DFT results

BaKO12SrTi4Y (space group Amm2); HSE; calculated Eg: 3.88 eV